Task: estimate the PBEsol result for Mn5Pt3Ni4 (Pm) (remark: not the ground state).
Answer: volume per atom 13 Å3/atom

Q: What does PBEsol give for a neutral H interstitial (H_i) in HfZr2S6 (P-3m1) (36-atom simulation cell, with respect to the elemental phases) (remark: doubtful)?
A: The formation enthalpy is 0.5 eV.

Q: What does PBE give for P replacing N (P_N) (next to 2 Nb and 3 Ta) in TaNbN2 (P-6) (1 of 18 replaced) (remark: doubtful: it includes the strain energy of another functional's geometry)?
A: The substitution energy is 3.8 eV.

Task: estimate the PBEsol result for a (010) slab of Ga2GeSiO7 (Cm) (8.2 Å thick).
Answer: VBM depth below vacuum 7.8 eV